DFT results

With HSEsol, we obtain for CsPb2Nb3O10 (Pmc2_1) a calculated least direct gap of 3.64 eV, a calculated band gap with spin-orbit coupling of 2.68 eV and a density of 6.94 g/cm³.
Calculations on CaNiN (P42/mmc) with OFR2 yield a formation energy of -0.76 eV per atom.
Calculations on In6MoO12 (R-3) with DFT-r2SCAN yield a density of 6.94 g/cm³, an energy above competing phases of 32 meV/atom and a cohesive energy of 4.72 eV/atom.
Calculations on TiWO4 (P2_1/c) with DFT-HSE06 yield a calculated band gap of 0.35 eV.
With DFT-r2SCAN, we obtain for CoNi2Ga4 (I4/mmm) a shear modulus of 65 GPa and a Young's modulus of 170 GPa.
Calculations on a H_i center in CaEr4Sb4Te (I4/mmm) with DFT-r2SCAN (remark: 4f moments left out) yield a change of the cell's net moment with one H atom added of 0.00 μB.
With DFT-HSE06, we obtain for samarium nickelate (R-3) a density of 7.94 g/cm³ and an energy above competing phases of 36 meV/atom.
Calculations on Cs4Na2Gd2H3F9 (Pm-3m) with DFT-r2SCAN yield a bulk modulus of 31 GPa.